Within DFT-r2SCAN, tetragonal intermetallic Nb<sub>2</sub>MoGa<sub>2</sub> in P4/mbm is found to have a DOS at E<sub>F</sub> of 0.32 per eV per atom.
Within DFT-r2SCAN, triclinic Lu<sub>4</sub>B<sub>3</sub>C<sub>4</sub> in P-1 is found to have a DOS at E<sub>F</sub> of 0.16 per eV per atom.
Within DFT-r2SCAN, Ru4Si3 in Pnma is found to have a DOS at E<sub>F</sub> of 0.39 per eV per atom.
Zr2NiGeSi in C2/m was studied in DFT-r2SCAN, where its DOS at E<sub>F</sub> equals 0.64 per eV per atom.
monoclinic strontium tantalum oxide Sr<sub>3</sub>TaO<sub>6</sub> in P2<sub>1</sub>/c was studied in DFT-r2SCAN, where its DOS at E<sub>F</sub> equals 0.35 per eV per atom.
Within DFT-r2SCAN, tetragonal intermetallic Mg<sub>2</sub>Ag<sub>6</sub>Al in P4<sub>2</sub>/mnm is found to have a DOS at E<sub>F</sub> of 0.22 per eV per atom.
Within DFT-r2SCAN, Sc2Fe3Pt in P63/mmc is found to have a DOS at E<sub>F</sub> of 0.61 per eV per atom.
TiMnC in P-62m was studied in DFT-r2SCAN, where its DOS at E<sub>F</sub> equals 0.27 per eV per atom.
orthorhombic calcium indium germanide Ca<sub>4</sub>InGe<sub>3</sub> in Pmm2 was studied in DFT-r2SCAN, where its DOS at E<sub>F</sub> equals 0.20 per eV per atom.
Ca2Cu2Au in C2/m was studied in DFT-r2SCAN, where its DOS at E<sub>F</sub> equals 0.42 per eV per atom.
monoclinic intermetallic La<sub>3</sub>NiPd<sub>2</sub> in P2<sub>1</sub>/m was studied in DFT-r2SCAN, where its DOS at E<sub>F</sub> equals 0.75 per eV per atom.
Within DFT-r2SCAN, trigonal titanium vanadium zinc carbide TiV<sub>3</sub>Zn<sub>2</sub>C<sub>2</sub> in P3m1 is found to have a DOS at E<sub>F</sub> of 0.65 per eV per atom.